According to DFT-HSE06, Zn on La's site in hexagonal La2O3 (space group P-3m1) (charge +1, spin 1, about Cs symmetry, nucleus: La with 7 O at 2.30 to 2.70 Å, 2.7 Å from the atom with the most spin, mean of 2 alike) (remark: a lower, rearranged state exists; the isotropic part lacks core polarization) has a smallest-magnitude principal value of the ¹³⁹La hyperfine tensor of -17.2 MHz, an intermediate-magnitude principal value of the HFC tensor A(¹³⁹La) of -17.2 MHz and a principal ¹³⁹La hyperfine coupling of largest magnitude of 21.0 MHz.